Calculated properties

crystal & symmetry & method & remark & enthalpy of mixing ΔH$_{mix}$ from the I$\bar{4}$m2 end members Zr$_2$SnSiO$_8$ and Ti$_2$SnSiO$_8$ [meV/atom] \\
\hline
ZrTiSnSiO$_8$ & I$\bar{4}$m2 & HSEsol & doubtful: it includes the strain energy of another functional's geometry & 42.30 \\